Calculated properties

crystal	system	functional	result
solid Zn4(OCH2tBu)4(Et)4	molecular solid, P42/n, 2 f.u. per primitive cell	rev-vdW-DF2	average Zn–C bond length 1.965 Å; average Zn–O bond length 2.099 Å; nearest H–H distance between neighbouring molecules 2.15 Å; intermolecular d_min(C···H) 2.95 Å; nearest C–C distance between neighbouring molecules 3.80 Å
solid Zn2(C5H15N2Si)2(Et)2 (C5H15N2Si has SMILES CN(C)[N-][Si](C)(C)C)	molecular crystal, space group P-1, 1 formula unit per primitive cell, an ordered model of a disordered crystal	rev-vdW-DF2	average Zn–C bond length 1.972 Å; average Zn–N bond length 2.068 Å; intermolecular d_min(N···H) 2.63 Å; nearest H–H distance between neighbouring molecules 2.29 Å; intermolecular d_min(C···H) 2.87 Å